Simulation summary

Q: What does DFT-r2SCAN give for an O atom (bonded to 2 In and 2 Ga; 2.83 Å from the defect) at an O vacancy holding two H (charge +2; as one H on metal and a hydroxyl; the missing O was bonded to 3 In and 1 Ga; nearest metals Ga at 1.9 Å, In at 2.3 Å, In at 2.4 Å, In at 2.6 Å and In at 3.5 Å) in low-density amorphous InGaZnO₄ (5.53 g/cm³) (remark: such values missed their lab check; a learned potential made the glass; includes a lasting rearrangement of the glass)?
A: The C_Q(¹⁷O) is 3.85 MHz and the asymmetry parameter of the nuclear quadrupole interaction is 0.65.